Calculated properties

We ran DFT (PBEsol) on InGa6Sb5As2 (space group R3m) (+3% (0001) biaxial strain) and found that its density of states within about 0.4 eV of the Fermi level is 0.078 states/eV per atom, its energy relative to the unstrained cell is 16.89 meV/atom and its mean in-plane stress, positive in tension is 3.165 GPa.

We ran r2SCAN meta-GGA on Au2InBi2 (space group P63/mmc) (4 GPa) and found that its volume is 25.1 Å³ per atom.